First-principles data

tetragonal VMo4Ge3(101) surface in I4/mcm, d_slab = 10.9 Å / r²SCAN / surface formation energy 1.93 J m⁻²
L12 Pt3Sn(311) surface in Pm-3m, d_slab = 6.0 Å / PET-MAD-S 1.6 (machine-learned potential) / surface formation energy 1.62 J m⁻²
hexagonal CaSb(10-10) surface in P6_3/mmc, d_slab = 8.2 Å / PBEsol+D3(BJ) (remark: doubtful: it includes the strain energy of another functional's geometry) / surface formation energy 0.79 J m⁻²
tetragonal YNb2Ru3(110) surface in P4/mmm, d_slab = 6.7 Å / HSE (remark: doubtful: it includes the strain energy of another functional's geometry) / surface formation energy 2.11 J m⁻²
orthorhombic aluminium arsenate(100) surface in Cmmm, d_slab = 9.0 Å / DFT-LDA (remark: doubtful: it includes the strain energy of another functional's geometry) / surface formation energy 2.63 J m⁻²
BeZnTe2 in I-42d, (110) surface, 4.1 Å film / PET-OMAD-S+D3(BJ) (machine-learned potential) / surface formation energy 0.60 J m⁻²
Rh in Fm-3m, (001) surface, 5.7 Å film / CHGNet 0.3.0 (machine-learned potential) / surface formation energy 1.82 J m⁻²
orthorhombic Ag3In(100) surface in Pmmn, d_slab = 9.4 Å / PET-OMat-S (machine-learned potential) / surface formation energy 0.63 J m⁻²
CaPd2PAs in I4mm, (100) surface, 8.4 Å film / WC (remark: doubtful: it includes the strain energy of another functional's geometry) / surface formation energy 1.08 J m⁻²
InBiTe2 in R3m, (11-20) surface, 13.1 Å film / DFT-LDA (remark: doubtful: it includes the strain energy of another functional's geometry) / surface formation energy 0.39 J m⁻²
tetragonal Ti2Rh4Ni2B(101) surface in I4/mmm, d_slab = 13.2 Å / r²SCAN+rVV10 / surface formation energy 2.71 J m⁻²
trigonal Cu2FeAlO4(10-10) surface in P-3m1, d_slab = 12.2 Å / GGA-PBEsol (remark: doubtful: the run may have ended in a false, metastable or unconverged electronic or spin state) / surface formation energy 0.88 J m⁻²